Computed values

Calculations on LiCuAlGaSe4 in I-4, #82 with PBEsol+U yield an electron effective mass of 0.16 electron masses.
With r2SCAN+rVV10, we obtain for a neutral vacant Al site (site 1 of 5) in Mo2CoAl9 in P1, #1 (36-site supercell, all Δμ = 0 relative to the elemental phases) a formation energy of 1.59 eV.
Calculations on the (101) surface of potassium manganese chloride in P4/mbm, #127 (film 8.1 angstroms in thickness) with r²SCAN (remark: not the ground state) yield a surface energy of 0.22 J/m².
Calculations on the (100) surface of TaB in Cmcm (4.9 Å film) with GGA-PBEsol yield a surface energy of 4.40 J/m².